First-principles data

## wurtzite GaN, fluorine–manganese defect pair (FN–MnGa), charge +1, spin 5/2, about Cs symmetry, nucleus: Ga with 4 N at 1.91 to 1.97 Å, 3.2 Å from the atom with the most spin, mean of 2 alike
PBEsol on HSE06 geometries results
remark: the isotropic part lacks core polarization
isotropic ⁶⁹Ga hyperfine coupling a: 14.3 MHz
axial ⁶⁹Ga hyperfine coupling b (A∥ = a + 2b): 0.85 MHz

## zinc-blende GaP, nitrogen–vacancy defect pair (NP–VGa), charge -1, spin 1, about C3v symmetry, nucleus: Ga with 4 P at 2.34 to 2.37 Å, 2.34 Å from the atom with the most spin, mean of 3 alike
PBEsol on HSE06 geometries results
remark: the isotropic part lacks core polarization
isotropic ⁶⁹Ga hyperfine coupling a: -13.1 MHz
axial ⁶⁹Ga hyperfine coupling b (A∥ = a + 2b): 0.89 MHz

## zinc-blende GaAs [F-43m], C on As's site next to a vacancy of As, charge +1, spin 1/2, about Cs symmetry, nucleus: Ga with 3 As at 2.41 Å, 4.27 Å from the atom with the most spin, mean of 2 alike
r²SCAN on HSE06 geometries results
remark: this charge is never the stable one; the isotropic part lacks core polarization; in a test radical the isotropic part was over 25% off the all-electron value
isotropic ⁶⁹Ga hyperfine coupling a: 36.9 MHz
axial ⁶⁹Ga hyperfine coupling b (A∥ = a + 2b): 20.5 MHz

## β-Ga2O3 [C2/m], strontium substitutional on gallium (SrGa), charge 0, spin 1/2, on the Ga site with 6 O at a mean 2.00 Å, about C1 symmetry, nucleus: Ga with 6 O at 1.93 to 2.06 Å, 4.1 Å from the atom with the most spin
HSE06 results
remark: a lower, rearranged state exists; the isotropic part lacks core polarization
isotropic ⁶⁹Ga hyperfine coupling a: -28.9 MHz
axial ⁶⁹Ga hyperfine coupling b (A∥ = a + 2b): 2.00 MHz